Simulation summary

formula  space group  system  theory  bond length C-O (at the defect) [Å]  net spin moment [μB]
hafnium(IV) oxide  Pca2$_1$  carbon-vacancy pair (C$_{\mathrm{O}}$–Va$_{\mathrm{O}}$), q = +3, at one 3-coordinate O site and one 4-coordinate O site, point group C1  r2SCAN  1.414  1